Computed values

Formula	Space group	Case	experimental value	Method	Theoretical band gap [eV]
Co6 Ta1 Ti1	P4/mmm	sheared by +3.38% between the [110] and [001] axes	-	DFT (PBE)	0.00
Cs1 Mn2 P2	I4/mmm	(001) biaxial strain, ε∥ = +1.6%, ε⊥ = 0	-	DFT (PBEsol)	0.00
Cd1 Se1 Te1 Zn1	P3m1	-	-	HSE06 hybrid DFT	1.55
Pt1 S2 Se2 Zr1	-	atomically thin sheet, uniaxially strained in-plane by +3%, normal to a shortest lattice vector	-	HSE06@PBE	1.21
Mg1 O2 Zn1	Pmc21	uniaxial strain ε = +1% along [100]	Mg0.5Zn0.5O (alloy): band gap = 4.5 eV (film)	DFT (PBEsol)	2.02
Hf1 Si4 V2 Zr1	Pmm2	pressurized to 10 GPa	-	r2SCAN meta-GGA	0.00
cubic germanium telluride	Fm-3m	-	GeTe (amorphous): optical gap = 0.5 eV (300 K, photon energy where absorption coefficient is 100 cm-1, optical absorption)	r2SCAN meta-GGA	0.18
C3 O8 Sn1	C2	-	-	DFT (PBEsol)	2.88